Simulation summary

With hybrid DFT (HSE06), we obtain for Cd1 Hg2 Se1 Te2(1 0 0) [Cmc2₁, orthorhombic] (film 6.7 angstroms in thickness) an ionization potential of 6.00 eV.
With hybrid DFT (HSE06), we obtain for N4 Nb3 V1(112̄0) [P3m1, trigonal] (film 4.7 angstroms in thickness) an ionization potential of 3.70 eV.
With r2SCAN+D3(BJ)-ATM, we obtain for a neutral F vacancy in a sheet of ZrP2O6F2 (33-atom cell) (remark: doubtful) an ionization potential of 6.73 eV.
With hybrid DFT (HSE06), we obtain for a (100)-oriented slab of Hf1 S8 Sn2 Zr1 (thickness ≈ 12 Å, Te substituted for the outermost S) an ionization potential of 5.67 eV.
With optB88-vdW, we obtain for the (110) surface of Sr5N2S2 [C2/m] (13.4 Å film) an ionization potential of 3.34 eV.
With HSE06+D3, we obtain for an ultrathin sheet of Hf2 S3 Se1 [Pm, monoclinic] (2 layers thick) (remark: doubtful) an ionization potential of 6.59 eV.
With hybrid DFT (HSE06), we obtain for nickel antimonate(1 0 0) [P4₂/mnm, tetragonal] (film 7.0 angstroms in thickness) an ionization potential of 8.70 eV.
With HISS, we obtain for Bi2 Mg1 Sr2(1 1 0) [Cmc2₁, orthorhombic] (film 14.1 angstroms in thickness) an ionization potential of 3.34 eV.
Calculations on Br4 Cs1 Cu2 Li1(1 0 0) [I222, orthorhombic] (film 9.8 angstroms in thickness) with DFT (r2SCAN) yield an ionization potential of 5.41 eV.
With r2SCAN+D4, we obtain for the (11-20) surface of wurtzite MgS [P63mc] (6.0 Å film) an ionization potential of 6.41 eV.
With HSE06@PBE, we obtain for the (11-20) surface of Zn3S2Se [P3m1] (5.8 Å film) an ionization potential of 6.67 eV.
Calculations on zinc tungstate(0 1 0) [P2₁/c, monoclinic] (film 4.7 angstroms in thickness) with WC yield an ionization potential of 7.00 eV.
Calculations on Al2 In3 Sb5(1 0 0) [I4̄m2, tetragonal] (film 9.0 angstroms in thickness) with DFT (LDA) yield an ionization potential of 4.78 eV.
Calculations on scandium(III) selenide(0 1 0) [P2₁/m, monoclinic] (film 7.6 angstroms in thickness) with HSE03 yield an ionization potential of 6.35 eV.
With EV93, we obtain for Cd1 Se4 Te1 Zn4(0 1 0) [Imm2, orthorhombic] (film 8.2 angstroms in thickness) an ionization potential of 4.72 eV.
With TASK, we obtain for Hg1 I1 Sb1 Te1(0 1 0) [Cm, monoclinic] (film 6.4 angstroms in thickness) an ionization potential of 5.11 eV.
Calculations on Li1 Te2 Ti1(112̄0) [P3̄m1, trigonal] (film 9.7 angstroms in thickness) with DFT (r2SCAN) (remark: doubtful) yield an ionization potential of 4.60 eV.
Calculations on the (11-20) surface of RaGaAs [P3m1] (6.5 Å film) with hybrid DFT (HSE06) yield an ionization potential of 3.05 eV.
With DFT-PBEsol, we obtain for Cd1 Te3 Zn2(0 1 0) [Imm2, orthorhombic] (film 13.2 angstroms in thickness) an ionization potential of 5.18 eV.
Calculations on Be1 Cu2 I4(1 0 1) [I4̄2m, tetragonal] (film 21.0 angstroms in thickness) with SG4 yield an ionization potential of 5.15 eV.
With r2SCAN+D3(BJ), we obtain for an ultrathin sheet of Pt2 Se10 Sn2 Ti1 [C2/m, monoclinic] (2 layers thick) an ionization potential of 5.83 eV.
Calculations on Cu2 Na2 S4 Zr1(0 0 1) [C2/m, monoclinic] (film 6.5 angstroms in thickness) with vdW-DF-cx yield an ionization potential of 2.82 eV.
With r2SCAN-L, we obtain for Ag2 Ba1 S2 Si1 Te2(1 0 0) [C2, monoclinic] (film 17.8 angstroms in thickness) (remark: doubtful: the cells may differ in a second way, such as a distortion that only some of them made, so their differences needn't come from the stated change) an ionization potential of 5.17 eV.
Calculations on a sheet of Pt3S2Se4 with DFT (LDA) yield an ionization potential of 5.97 eV.
With hybrid DFT (HSE06), we obtain for the (11-20) surface of InSbSnS [R3m] (7.1 Å film) an ionization potential of 4.90 eV.
With DFT-PBEsol, we obtain for Ag2 Ca3 F8(1 0 0) [P2/m, monoclinic] (film 6.7 angstroms in thickness) an ionization potential of 5.87 eV.
Calculations on magnesium pyrovanadate(1 1 0) [C2/m, monoclinic] (film 10.1 angstroms in thickness) with hybrid DFT (HSE06) yield an ionization potential of 8.64 eV.
With DFT (LDA), we obtain for Pb3 S3 Se1 Sn1(112̄0) [R3m, rhombohedral] (film 8.4 angstroms in thickness) an ionization potential of 4.68 eV.
With HISS, we obtain for the (11-20) surface of MgLuAlO4 [R3m] (5.0 Å film) an ionization potential of 6.80 eV.
Calculations on Mg2 N2 Zn1(1 0 0) [C2/m, monoclinic] (film 13.9 angstroms in thickness) with rev-vdW-DF2 yield an ionization potential of 4.38 eV.
With hybrid DFT (HSE06), we obtain for Ba2 O8 Zr3(1 1 0) [C2/m, monoclinic] (film 11.5 angstroms in thickness) an ionization potential of 5.97 eV.
With r2SCAN+rVV10, we obtain for the (11-20) surface of CdHgTe2 [P3m1] (11.5 Å film) an ionization potential of 5.36 eV.